{"formula": "Te4O9", "sg": "R-3, no. 148", "case": "scheme: MBD, parts: layers", "xc": "HSE06+MBD (on r2SCAN+D4's structures)", "E_exf (HSE06+MBD) [meV Å⁻²]": 22.4}